Simulation summary

Br1 Eu2 N1 in #194 was studied in GGA-PBEsol, where its PBEsol energy gap between non-f states at the valency found in the Hubbard-I limit equals 1.9 eV.

Within r²SCAN, Al2 Lu12 Ni5 in #44 is found to have a V/N of 22.2 Å³ per atom.

B4 O9 Sb2 in #1 was studied in GGA-PBE, where its magnetic moment per atom equals 0.00 μB per atom.

Ca2 Hg1 Sn1 in #225 was studied in r²SCAN, where its V/N equals 27.9 Å³ per atom.

Within r²SCAN, full-Heusler Mn2TiSi is found to have a V/N of 11.9 Å³ per atom.

Ba1 F7 Hg1 In1 in #1 was studied in HSE, where its magnetic moment per atom equals 0.00 μB per atom.

LaSc(BO3)2 in C2 was studied in r²SCAN, where its computed band-gap energy equals 4.86 eV.

Within RPBE against the same mixture, Mg1 O6 Ti2 Zn1 in #146 (compare: mixture) is found to have a RPBE formation energy with respect to the mixture of competing phases of 20 meV per atom.

Cr1 Cs2 I4 in #64 was studied in constrained RPA (on PBEsol's bands without spin), where its cRPA Hubbard U for the frontier d bands equals 3.3 eV, its on-site exchange interaction J of the frontier d bands in the constrained random-phase approximation equals 0.39 eV, its U/W (cRPA, frontier d bands) equals 1.47 and its ratio of the intersite electron-transfer energy cost to the hopping-induced orbital broadening equals 1.28.

Li2FeI4 in P-42m was studied in r²SCAN+rVV10, where its magnetic moment per atom equals 0.00 μB per atom.

CaFeB in P4/nmm was studied in r²SCAN+rVV10 (remark: the magnetic order is undecided), where its highest magnetic moment on any atom equals 1.15 μB, its J_s equals 0.23 T, its absolute value of the spin polarization at E_F equals 79 % and its lowest energy among non-FM spin configurations, referenced to FM equals 4 meV per magnetic atom.

When BaAl2S4 (cubic, Pa-3) is measured, the band gap is 4.1 eV. Within HSE, barium aluminum sulfide (BaAl2S4) in #82 is found to have a computed E_g^dir of 5.00 eV.

Within r²SCAN+rVV10, Fe1 Rb1 Te2 in #66 is found to have a magnetic moment per atom of 0.00 μB per atom.

Within r²SCAN, K2 Pt1 S2 in #71 is found to have a heat of formation of -1.11 eV/atom.

Within r²SCAN, As1 Ni2 O6 in #149 is found to have a V/N of 9.2 Å³ per atom.

Co1 Fe3 Ir3 Mn1 in #166 was studied in r²SCAN, where its V/N equals 13.3 Å³ per atom.

barium sulphate (BaSO4) in #216 was studied in HSE, where its magnetic moment per atom equals 0.00 μB per atom.

Within r²SCAN, H1 Si1 Sr2 in #11 is found to have a V/N of 25.5 Å³ per atom.

Within r²SCAN, Gd1 H4 Mo3 Nb2 in #123 is found to have a V/N of 12.2 Å³ per atom.

Al3 Hf2 V1 in #194 was studied in r²SCAN, where its heat of formation equals -0.46 eV/atom.

F3 Li2 Mn1 O4 Sr2 in #113 was studied in r²SCAN+U, where its V/N equals 13.4 Å³ per atom.

Within GGA-PBE, Gd1 Hg1 in #221 is found to have a computed band-gap energy of 0.00 eV.

Fe4 Ge4 Hf3 in #71 (double counting: fixed, kelvin: 600) was studied in PBEsol+DMFT at 600 K with a fixed double counting, paramagnetic, where its energy gap from paramagnetic DMFT equals 0.0 eV, its effective mass enhancement from dynamical mean-field theory equals 1.6, its DMFT Sommerfeld coefficient C_el/T per formula unit equals 43.7 mJ/(mol K²), its largest dynamically screened local magnetic moment along a single axis in the paramagnetic phase (DMFT) equals 0.6 μB and its max. local √⟨m_z²⟩ (DMFT) equals 1.82 μB.

Within r²SCAN+U, Li2Co2GeO5 in P-1 is found to have a density of 5.19 g cm⁻³ and an E_compound − E_competing phases of 36 meV per atom.

lithium rhenate(VII) (LiReO4) in #148 was studied in r²SCAN+rVV10, where its K_0 equals 7 GPa.

F3 Gd2 N1 in #26 was studied in r²SCAN (remark: the magnetic order is undecided), where its magnetic moment per atom equals 0.00 μB per atom.

CuNiBr4 in Pc was studied in r²SCAN+U+rVV10, where its V/N equals 23.9 Å³ per atom.

Within r²SCAN+U, FeIn2GaO6 in P-6m2 is found to have a density of 6.42 g cm⁻³ and an E_compound − E_competing phases of 6 meV per atom.

Cl12 Fe3 Rb5 in #42 was studied in r²SCAN+U+rVV10, where its heat of formation equals -1.72 eV/atom.

Within HSE, Se2 Tl1 Y1 in #166 is found to have a heat of formation of -1.57 eV/atom.

Within r²SCAN+D4, C3H3S2I in #2 is found to have a computed E_g^dir of 1.36 eV.

barium tetrahydroaluminate (BaAl2H8) in #166 was studied in G0W0 with the Bethe-Salpeter equation (from r²SCAN) (remark: estimated for the indirect exciton, with the direct one at 5.99 eV), where its computed E_g^opt (G0W0+BSE) equals 5.67 eV.